1. Ag1 Ca2 Cu1 La2 Pd2 in Cm, No. 8, at 1 gigapascals: LDA electronic DOS in a window of about ±0.2 eV centered on the Fermi energy 0.702 states/eV per atom
2. Al2 Pd5 U1 in I4/mmm, No. 139: r2SCAN electronic DOS in a window of about ±0.2 eV centered on the Fermi energy 0.516 states/eV per atom, near-EF spin polarization 59.85 %, max. atomic spin moment ms 2.250 μB
3. Ge1 Ni1 O1 S1 in P4/nmm, No. 129: rev-vdW-DF2 electronic DOS in a window of about ±0.2 eV centered on the Fermi energy 0.496 states/eV per atom
4. S3 Sc2 Y1 in P3̄m1, No. 164: HSE06 electronic DOS in a window of about ±0.2 eV centered on the Fermi energy 0.419 states/eV per atom
5. Mo6 Nb1 Ta1 Ti1 in P312, No. 149, -1.5% biaxial strain parallel to (0001): v2-sregTM electronic DOS in a window of about ±0.2 eV centered on the Fermi energy 0.642 states/eV per atom
6. Pt3 Sb4 Sr2 Zr1 in P4̄m2, No. 115: HSE06 electronic DOS in a window of about ±0.2 eV centered on the Fermi energy 0.365 states/eV per atom
7. Ge1 O1 Rb1 in I4/mmm, No. 139: LDA electronic DOS in a window of about ±0.2 eV centered on the Fermi energy 0.186 states/eV per atom
8. Nb2 Ni1 S4 Se2 in C2/m, No. 12, applied [001]–[010] shear of +3.6%: LDA electronic DOS in a window of about ±0.2 eV centered on the Fermi energy 0.195 states/eV per atom
9. PtCo3 in Pm-3m, -2.4% biaxial strain in the (110) plane: TM electronic DOS in a window of about ±0.2 eV centered on the Fermi energy 1.059 states/eV per atom, avg. Fermi velocity vF 3.201 10⁵ m/s, near-EF spin polarization -66.11 %, max. atomic spin moment ms 1.783 μB
10. Ge1 Rh4 Ti1 Zn2 in P4/mmm, No. 123, -1% biaxial strain parallel to (001): MGGAC electronic DOS in a window of about ±0.2 eV centered on the Fermi energy 0.258 states/eV per atom
11. Al4 Cu1 Ti2 in R3̄m, No. 166: LDA electronic DOS in a window of about ±0.2 eV centered on the Fermi energy 0.706 states/eV per atom
12. HfN in P-62m, +3% biaxial strain in the (0001) plane, other dimensions held: LDA electronic DOS in a window of about ±0.2 eV centered on the Fermi energy 0.663 states/eV per atom
13. Cu1 In1 Sn6 in R3̄, No. 148: HSE06 electronic DOS in a window of about ±0.2 eV centered on the Fermi energy 0.507 states/eV per atom
14. Al4 Rh1 Sc1 Sn1 in P4/mmm, No. 123, +1% biaxial strain parallel to (100): r2SCAN+SOC electronic DOS in a window of about ±0.2 eV centered on the Fermi energy 0.305 states/eV per atom
15. ordered Ta₀.₅Nb₀.₅CoAg₂ in P4̄m2, No. 115: r2SCAN electronic DOS in a window of about ±0.2 eV centered on the Fermi energy 0.955 states/eV per atom
16. zirconium monotelluride in P6̄m2, No. 187, uniaxial [112̄0] strain of -1.2%: PBEsol electronic DOS in a window of about ±0.2 eV centered on the Fermi energy 0.152 states/eV per atom, avg. Fermi velocity vF 2.864 10⁵ m/s, elastic strain energy 1.047 meV per atom, longitudinal stress in uniaxial tension (+) or compression (−) -1.228 GPa